{"formula": "an isolated pair of neutral Li and Pt atoms", "case": "lowest electronic state found, classical scattering by the repulsive part of the potential, by centre-of-mass energy", "xc": "scalar-relativistic LDA", "remark": "not checked against measurements", "cross section for momentum transfer at an energy of 100 eV [Å²]": 2.06, "cross section for momentum transfer at an energy of 300 eV [Å²]": 1.15, "cross section for momentum transfer at an energy of 1000 eV [Å²]": 0.532, "cross section for momentum transfer at an energy of 3000 eV [Å²]": 0.227}
{"formula": "isolated Ne⁰–Os⁰ atom pair", "case": "lowest electronic state found, classical scattering by the repulsive part of the potential, by centre-of-mass energy", "xc": "scalar-relativistic Hartree-Fock", "remark": "not checked against measurements", "cross section for momentum transfer at an energy of 100 eV [Å²]": 3.40, "cross section for momentum transfer at an energy of 300 eV [Å²]": 2.01, "cross section for momentum transfer at an energy of 1000 eV [Å²]": 1.05, "cross section for momentum transfer at an energy of 3000 eV [Å²]": 0.526}
{"formula": "isolated B⁰–Rb⁰ atom pair", "case": "lowest electronic state found, classical scattering by the repulsive part of the potential, by centre-of-mass energy", "xc": "scalar-relativistic LDA", "remark": "not checked against measurements", "cross section for momentum transfer at an energy of 100 eV [Å²]": 2.52, "cross section for momentum transfer at an energy of 300 eV [Å²]": 1.34, "cross section for momentum transfer at an energy of 1000 eV [Å²]": 0.579, "cross section for momentum transfer at an energy of 3000 eV [Å²]": 0.235}
{"formula": "isolated Na⁰–Sb⁰ atom pair", "case": "lowest electronic state found, classical scattering by the repulsive part of the potential, by centre-of-mass energy", "xc": "scalar-relativistic PBE0", "remark": "not checked against measurements", "cross section for momentum transfer at an energy of 100 eV [Å²]": 3.63, "cross section for momentum transfer at an energy of 300 eV [Å²]": 2.19, "cross section for momentum transfer at an energy of 1000 eV [Å²]": 1.07, "cross section for momentum transfer at an energy of 3000 eV [Å²]": 0.507}
{"formula": "an isolated pair of neutral Cl and Hg atoms", "case": "lowest electronic state found, classical scattering by the repulsive part of the potential, by centre-of-mass energy", "xc": "scalar-relativistic LDA", "remark": "not checked against measurements", "cross section for momentum transfer at an energy of 100 eV [Å²]": 4.31, "cross section for momentum transfer at an energy of 300 eV [Å²]": 2.69, "cross section for momentum transfer at an energy of 1000 eV [Å²]": 1.47, "cross section for momentum transfer at an energy of 3000 eV [Å²]": 0.756}
{"formula": "isolated Tc⁰–Tl⁰ atom pair", "case": "lowest electronic state found, classical scattering by the repulsive part of the potential, by centre-of-mass energy", "xc": "scalar-relativistic CCSD(T)", "remark": "not checked against measurements", "cross section for momentum transfer at an energy of 100 eV [Å²]": 5.64, "cross section for momentum transfer at an energy of 300 eV [Å²]": 3.61}
{"formula": "isolated H⁰–Hg⁰ atom pair", "case": "lowest electronic state found, classical scattering by the repulsive part of the potential, by centre-of-mass energy", "xc": "scalar-relativistic ωB97M-V", "remark": "not checked against measurements", "cross section for momentum transfer at an energy of 100 eV [Å²]": 1.23, "cross section for momentum transfer at an energy of 300 eV [Å²]": 0.613, "cross section for momentum transfer at an energy of 1000 eV [Å²]": 0.239, "cross section for momentum transfer at an energy of 3000 eV [Å²]": 0.0878}
{"formula": "isolated N⁰–Kr⁰ atom pair", "case": "lowest electronic state found, classical scattering by the repulsive part of the potential, by centre-of-mass energy", "xc": "scalar-relativistic Hartree-Fock", "remark": "not checked against measurements", "cross section for momentum transfer at an energy of 100 eV [Å²]": 2.64, "cross section for momentum transfer at an energy of 300 eV [Å²]": 1.52, "cross section for momentum transfer at an energy of 1000 eV [Å²]": 0.690, "cross section for momentum transfer at an energy of 3000 eV [Å²]": 0.301}
{"formula": "isolated Mn⁰–Ni⁰ atom pair", "case": "lowest electronic state found, classical scattering by the repulsive part of the potential, by centre-of-mass energy", "xc": "scalar-relativistic CCSD(T)", "remark": "not checked against measurements; less sure, as one determinant describes the pair poorly", "cross section for momentum transfer at an energy of 100 eV [Å²]": 3.07, "cross section for momentum transfer at an energy of 300 eV [Å²]": 1.91, "cross section for momentum transfer at an energy of 1000 eV [Å²]": 1.04, "cross section for momentum transfer at an energy of 3000 eV [Å²]": 0.551}
{"formula": "isolated H⁰–Y⁰ atom pair", "case": "lowest electronic state found, classical scattering by the repulsive part of the potential, by centre-of-mass energy", "xc": "scalar-relativistic PBE0", "remark": "not checked against measurements", "cross section for momentum transfer at an energy of 100 eV [Å²]": 1.11, "cross section for momentum transfer at an energy of 300 eV [Å²]": 0.492, "cross section for momentum transfer at an energy of 1000 eV [Å²]": 0.161, "cross section for momentum transfer at an energy of 3000 eV [Å²]": 0.0506}
{"formula": "isolated O⁰–Te⁰ atom pair", "case": "lowest electronic state found, classical scattering by the repulsive part of the potential, by centre-of-mass energy", "xc": "scalar-relativistic PBE0", "remark": "not checked against measurements", "cross section for momentum transfer at an energy of 100 eV [Å²]": 3.14, "cross section for momentum transfer at an energy of 300 eV [Å²]": 1.87, "cross section for momentum transfer at an energy of 1000 eV [Å²]": 0.912, "cross section for momentum transfer at an energy of 3000 eV [Å²]": 0.416}
{"formula": "isolated Ti⁰–Fe⁰ atom pair", "case": "lowest electronic state found, classical scattering by the repulsive part of the potential, by centre-of-mass energy", "xc": "scalar-relativistic PBE0", "remark": "not checked against measurements", "cross section for momentum transfer at an energy of 100 eV [Å²]": 2.77, "cross section for momentum transfer at an energy of 300 eV [Å²]": 1.76, "cross section for momentum transfer at an energy of 1000 eV [Å²]": 0.987, "cross section for momentum transfer at an energy of 3000 eV [Å²]": 0.498}
{"formula": "isolated Ge⁰–I⁰ atom pair", "case": "lowest electronic state found, classical scattering by the repulsive part of the potential, by centre-of-mass energy", "xc": "scalar-relativistic PBE0", "remark": "not checked against measurements", "cross section for momentum transfer at an energy of 100 eV [Å²]": 4.87, "cross section for momentum transfer at an energy of 300 eV [Å²]": 3.04, "cross section for momentum transfer at an energy of 1000 eV [Å²]": 1.69, "cross section for momentum transfer at an energy of 3000 eV [Å²]": 0.884}
{"formula": "an isolated pair of neutral H and Ag atoms", "case": "lowest electronic state found, classical scattering by the repulsive part of the potential, by centre-of-mass energy", "xc": "scalar-relativistic r2SCAN", "remark": "not checked against measurements", "cross section for momentum transfer at an energy of 100 eV [Å²]": 1.02, "cross section for momentum transfer at an energy of 300 eV [Å²]": 0.512, "cross section for momentum transfer at an energy of 1000 eV [Å²]": 0.188, "cross section for momentum transfer at an energy of 3000 eV [Å²]": 0.0600}
{"formula": "isolated H⁰–W⁰ atom pair", "case": "lowest electronic state found, classical scattering by the repulsive part of the potential, by centre-of-mass energy", "xc": "scalar-relativistic r2SCAN", "remark": "not checked against measurements", "cross section for momentum transfer at an energy of 100 eV [Å²]": 1.19, "cross section for momentum transfer at an energy of 300 eV [Å²]": 0.582, "cross section for momentum transfer at an energy of 1000 eV [Å²]": 0.225, "cross section for momentum transfer at an energy of 3000 eV [Å²]": 0.0834}
{"formula": "isolated Kr⁰–Hg⁰ atom pair", "case": "lowest electronic state found, classical scattering by the repulsive part of the potential, by centre-of-mass energy", "xc": "scalar-relativistic MP2", "remark": "not checked against measurements", "cross section for momentum transfer at an energy of 100 eV [Å²]": 5.32, "cross section for momentum transfer at an energy of 300 eV [Å²]": 3.40, "cross section for momentum transfer at an energy of 1000 eV [Å²]": 1.94, "cross section for momentum transfer at an energy of 3000 eV [Å²]": 1.06}
{"formula": "isolated K⁰–Mo⁰ atom pair", "case": "lowest electronic state found, classical scattering by the repulsive part of the potential, by centre-of-mass energy", "xc": "scalar-relativistic MP2", "remark": "not checked against measurements; less sure, as one determinant describes the pair poorly", "cross section for momentum transfer at an energy of 100 eV [Å²]": 4.06, "cross section for momentum transfer at an energy of 300 eV [Å²]": 2.46, "cross section for momentum transfer at an energy of 1000 eV [Å²]": 1.29, "cross section for momentum transfer at an energy of 3000 eV [Å²]": 0.623}
{"formula": "an isolated pair of neutral B and Ni atoms", "case": "lowest electronic state found, classical scattering by the repulsive part of the potential, by centre-of-mass energy", "xc": "scalar-relativistic MP2", "remark": "not checked against measurements; far from CCSD(T), as second order isn't enough", "cross section for momentum transfer at an energy of 100 eV [Å²]": 1.71, "cross section for momentum transfer at an energy of 300 eV [Å²]": 0.995, "cross section for momentum transfer at an energy of 1000 eV [Å²]": 0.445, "cross section for momentum transfer at an energy of 3000 eV [Å²]": 0.180}
{"formula": "isolated C⁰–Mn⁰ atom pair", "case": "lowest electronic state found, classical scattering by the repulsive part of the potential, by centre-of-mass energy", "xc": "scalar-relativistic LDA", "remark": "not checked against measurements", "cross section for momentum transfer at an energy of 100 eV [Å²]": 1.78, "cross section for momentum transfer at an energy of 300 eV [Å²]": 1.05, "cross section for momentum transfer at an energy of 1000 eV [Å²]": 0.483, "cross section for momentum transfer at an energy of 3000 eV [Å²]": 0.197}
{"formula": "system of two uncharged Sr atoms in free space", "case": "lowest electronic state found, classical scattering by the repulsive part of the potential, by centre-of-mass energy", "xc": "scalar-relativistic PBE0", "remark": "not checked against measurements", "cross section for momentum transfer at an energy of 100 eV [Å²]": 5.29, "cross section for momentum transfer at an energy of 300 eV [Å²]": 3.14, "cross section for momentum transfer at an energy of 1000 eV [Å²]": 1.60, "cross section for momentum transfer at an energy of 3000 eV [Å²]": 0.831}
{"formula": "isolated Kr⁰–Os⁰ atom pair", "case": "lowest electronic state found, classical scattering by the repulsive part of the potential, by centre-of-mass energy", "xc": "scalar-relativistic CCSD(T)", "remark": "not checked against measurements; less sure, as one determinant describes the pair poorly", "cross section for momentum transfer at an energy of 100 eV [Å²]": 5.00, "cross section for momentum transfer at an energy of 300 eV [Å²]": 3.24, "cross section for momentum transfer at an energy of 1000 eV [Å²]": 1.83, "cross section for momentum transfer at an energy of 3000 eV [Å²]": 1.01}
{"formula": "isolated Co⁰–I⁰ atom pair", "case": "lowest electronic state found, classical scattering by the repulsive part of the potential, by centre-of-mass energy", "xc": "scalar-relativistic ωB97M-V", "remark": "not checked against measurements", "cross section for momentum transfer at an energy of 100 eV [Å²]": 4.40, "cross section for momentum transfer at an energy of 300 eV [Å²]": 2.79, "cross section for momentum transfer at an energy of 1000 eV [Å²]": 1.52, "cross section for momentum transfer at an energy of 3000 eV [Å²]": 0.805}
{"formula": "isolated Cd⁰–Re⁰ atom pair", "case": "lowest electronic state found, classical scattering by the repulsive part of the potential, by centre-of-mass energy", "xc": "scalar-relativistic PBE0", "remark": "not checked against measurements", "cross section for momentum transfer at an energy of 100 eV [Å²]": 5.42, "cross section for momentum transfer at an energy of 300 eV [Å²]": 3.48, "cross section for momentum transfer at an energy of 1000 eV [Å²]": 2.03, "cross section for momentum transfer at an energy of 3000 eV [Å²]": 1.15}
{"formula": "isolated P⁰–I⁰ atom pair", "case": "lowest electronic state found, classical scattering by the repulsive part of the potential, by centre-of-mass energy", "xc": "scalar-relativistic ωB97M-V", "remark": "not checked against measurements", "cross section for momentum transfer at an energy of 100 eV [Å²]": 4.53, "cross section for momentum transfer at an energy of 300 eV [Å²]": 2.62, "cross section for momentum transfer at an energy of 1000 eV [Å²]": 1.32, "cross section for momentum transfer at an energy of 3000 eV [Å²]": 0.628}
{"formula": "isolated F⁰–Cr⁰ atom pair", "case": "lowest electronic state found, classical scattering by the repulsive part of the potential, by centre-of-mass energy", "xc": "scalar-relativistic CCSD(T)", "remark": "not checked against measurements; less sure, as one determinant describes the pair poorly", "cross section for momentum transfer at an energy of 3000 eV [Å²]": 0.266}
{"formula": "isolated F⁰–Hf⁰ atom pair", "case": "lowest electronic state found, classical scattering by the repulsive part of the potential, by centre-of-mass energy", "xc": "scalar-relativistic CCSD(T)", "remark": "not checked against measurements", "cross section for momentum transfer at an energy of 100 eV [Å²]": 2.89, "cross section for momentum transfer at an energy of 300 eV [Å²]": 1.79, "cross section for momentum transfer at an energy of 1000 eV [Å²]": 0.955, "cross section for momentum transfer at an energy of 3000 eV [Å²]": 0.471}
{"formula": "isolated Si⁰–La⁰ atom pair", "case": "lowest electronic state found, classical scattering by the repulsive part of the potential, by centre-of-mass energy", "xc": "scalar-relativistic Hartree-Fock", "remark": "not checked against measurements", "cross section for momentum transfer at an energy of 100 eV [Å²]": 4.69, "cross section for momentum transfer at an energy of 300 eV [Å²]": 2.67, "cross section for momentum transfer at an energy of 1000 eV [Å²]": 1.29, "cross section for momentum transfer at an energy of 3000 eV [Å²]": 0.611}
{"formula": "an isolated pair of neutral Tc and Pd atoms", "case": "lowest electronic state found, classical scattering by the repulsive part of the potential, by centre-of-mass energy", "xc": "scalar-relativistic r2SCAN", "remark": "not checked against measurements", "cross section for momentum transfer at an energy of 100 eV [Å²]": 4.59, "cross section for momentum transfer at an energy of 300 eV [Å²]": 3.05, "cross section for momentum transfer at an energy of 1000 eV [Å²]": 1.80, "cross section for momentum transfer at an energy of 3000 eV [Å²]": 0.981}
{"formula": "an isolated pair of neutral Te and W atoms", "case": "lowest electronic state found, classical scattering by the repulsive part of the potential, by centre-of-mass energy", "xc": "scalar-relativistic MP2", "remark": "not checked against measurements; less sure, as one determinant describes the pair poorly", "cross section for momentum transfer at an energy of 100 eV [Å²]": 5.71}
{"formula": "isolated Ga⁰–Te⁰ atom pair", "case": "lowest electronic state found, classical scattering by the repulsive part of the potential, by centre-of-mass energy", "xc": "scalar-relativistic PBE0", "remark": "not checked against measurements", "cross section for momentum transfer at an energy of 100 eV [Å²]": 4.55, "cross section for momentum transfer at an energy of 300 eV [Å²]": 2.92, "cross section for momentum transfer at an energy of 1000 eV [Å²]": 1.64, "cross section for momentum transfer at an energy of 3000 eV [Å²]": 0.857}
{"formula": "isolated Al⁰–Au⁰ atom pair", "case": "lowest electronic state found, classical scattering by the repulsive part of the potential, by centre-of-mass energy", "xc": "scalar-relativistic PBE0", "remark": "not checked against measurements", "cross section for momentum transfer at an energy of 100 eV [Å²]": 3.98, "cross section for momentum transfer at an energy of 300 eV [Å²]": 2.47, "cross section for momentum transfer at an energy of 1000 eV [Å²]": 1.28, "cross section for momentum transfer at an energy of 3000 eV [Å²]": 0.644}
{"formula": "an isolated pair of neutral Cl and Rb atoms", "case": "lowest electronic state found, classical scattering by the repulsive part of the potential, by centre-of-mass energy", "xc": "scalar-relativistic CCSD(T)", "remark": "not checked against measurements", "cross section for momentum transfer at an energy of 100 eV [Å²]": 4.25, "cross section for momentum transfer at an energy of 300 eV [Å²]": 2.46, "cross section for momentum transfer at an energy of 1000 eV [Å²]": 1.16}